Formula; Space group; Case; Functional; Remark; Result
orthorhombic Rb2NiSi2O6; No. 20; -; PBE+U; -; largest on-site spin moment 1.790 Bohr magnetons
tetragonal La2CoSnO6; No. 123; at 3 GPa; vdW-DF-C09; doubtful; largest on-site spin moment 0.512 Bohr magnetons
monoclinic CoMnV2O7; No. 5; -3% uniaxial strain along [010]; DFT-PBEsol; -; "largest on-site spin moment 3.510 Bohr magnetons; strain-induced change in total energy 2.377 meV atom⁻¹; uniaxial normal stress (compression negative) -2.130 GPa"
trigonal TaReSe3Te; No. 156; at 3 GPa; SCAN; doubtful; largest on-site spin moment 0.533 Bohr magnetons